Computed values

- Y$_6$NiSi$_2$S$_{14}$ (#143), at 300 K: DFT (r2SCAN) Λ$_{median}$ of heat-carrying phonons 41 nm, κ-weighted median phonon speed 3.1 km/s, thermal-conductivity-weighted median phonon lifetime 10 ps
- BaSr$_2$S$_3$ (#164), at 600 K: r²SCAN+rVV10 Λ$_{median}$ of heat-carrying phonons 21 nm, κ-weighted median phonon speed 2.4 km/s, thermal-conductivity-weighted median phonon lifetime 8.8 ps
- AgHgSI (Pmma): r²SCAN+rVV10 specific heat at constant volume at 298 K 0.204 J g⁻¹ K⁻¹
- Sr2VN3 (Cmce): DFT (r2SCAN) highest phonon frequency ω$_{max}$ 972 1/cm